DFT results

compound  symmetry  case  theory  average distance between the defect Cl atom and 2 neighboring Zr atoms [Å]  net spin magnetic moment [Bohr magnetons]
monoclinic ZrO2  #14  substitutional Cl impurity at the O site, charge state -1, 3-fold coordinated O site, C1 symmetry  r²SCAN  2.443  0